rev-vdW-DF2 gives NEt3 adsorbed on Ru(0001), with a quarter layer of O in hcp hollows (2×2) (coverage 0.99 per nm², intact) a shortest H(adsorbate)-Ru(surface) bond length of 1.99 angstrom.